{"compound": "single W adatom on the Cu_0.75Sn_0.25 top layer of Cu(100)", "method": "r2SCAN+rVV10", "remark": "the adatom is metastable, as it's lower once it enters or rearranges the surface; the added element's arrangement is assumed", "energy change on swapping places with a surface atom [eV]": -2.128}